Computed values

formula & space group & case & theory & result \\
\hline
double perovskite Sr$_2$ZnMoO$_6$ & I4/m, No. 87 & Mn$_{\mathrm{Zn}}$ & r2SCAN with HSE06 band edges & N$_{unpaired}$ (q = +5) 0.00; N$_{unpaired}$ (q = +4) 1; N$_{unpaired}$ (q = +3) 2; N$_{unpaired}$ (q = +2) 3; N$_{unpaired}$ (q = +1) 4; N$_{unpaired}$ (q = 0) 5 \\
Li4 O5 U1 & I4/m, No. 87 & Ta$_{\mathrm{U}}$ & HSE06 hybrid DFT & trap level E$_t$ − E$_v$ (1+/1-) 0.96 eV; trap depth E$_c$ − E$_t$ (1+/1-) 3.08 eV \\